Calculated properties

- ZB gallium arsenide, cobalt in an interstitial position, charge +1, spin 1, about Td symmetry, nucleus: Co with 4 Ga at 2.57 Å and 6 As at 2.83 Å, part of the defect and with the most spin: DFT-HSE06 (remark: transition-metal guests' couplings missed their lab check; the orbital term is left out, and may be large) isotropic ⁵⁹Co hyperfine coupling a -136 MHz, axial ⁵⁹Co hyperfine coupling b (A∥ = a + 2b) 0.00 MHz
- corundum (alumina), aluminum-site cobalt, charge -2, spin 1, about C3 symmetry, nucleus: Co with 6 O at 2.04 to 2.18 Å, part of the defect and with the most spin: r²SCAN on HSE06 geometries (remark: transition-metal guests' couplings missed their lab check; the orbital term is left out, and may be large; in a test radical the isotropic part was over 25% off the all-electron value) isotropic ⁵⁹Co hyperfine coupling a -163 MHz, axial ⁵⁹Co hyperfine coupling b (A∥ = a + 2b) -3.03 MHz
- anatase titanium dioxide, titanium-site cobalt, charge 0, spin 1/2, about C2v symmetry, nucleus: Co with 6 O at 1.77 to 1.92 Å, part of the defect and with the most spin: DFT-HSE06 (remark: transition-metal guests' couplings missed their lab check; a lower, rearranged state exists; the orbital term is left out, and may be large) isotropic ⁵⁹Co hyperfine coupling a -119 MHz, axial ⁵⁹Co hyperfine coupling b (A∥ = a + 2b) -182 MHz
- zincblende SiGe, silicon-site cobalt, an ordered alloy, charge -1, spin 1, about Cs symmetry, nucleus: Co with 4 Ge at 2.36 to 2.41 Å, part of the defect and with the most spin: DFT-HSE06 (remark: transition-metal guests' couplings missed their lab check; the orbital term is left out, and may be large) isotropic ⁵⁹Co hyperfine coupling a -73.8 MHz, axial ⁵⁹Co hyperfine coupling b (A∥ = a + 2b) -30.0 MHz